Calculated properties

amorphous InGaZnO4, O atom (neighbours Ga at 1.87 Å (which has 4 O), Zn at 2.07 Å (2 O), In at 2.16 Å (5 O), Zn at 2.17 Å (4 O); 3.56 Å from the defect) at an O vacancy holding one H (charge -1; as H on metal; the missing O was bonded to 1 Ga and 2 Zn; nearest metals Zn at 1.9 Å, Ga at 2.0 Å, Zn at 2.1 Å, Ga at 2.6 Å and Zn at 2.9 Å) by r2SCAN (remark: such values missed their lab check; a learned potential made the glass; metals trap two of the electrons, and in HSE06 such forms are almost never as stable as charge +1; includes a lasting rearrangement of the glass) -> ¹⁷O quadrupole coupling C_Q (eQV_zz/h) 3.28 MHz, EFG asymmetry parameter η 0.49